Simulation summary

crystal  symmetry  functional  result
ordered CuGaGe0.5Si0.5S4  C2  HSE06 hybrid DFT  computed energy band gap 2.2 eV
HoErOs4  P63mc  r2SCAN+rVV10  compression modulus 239 GPa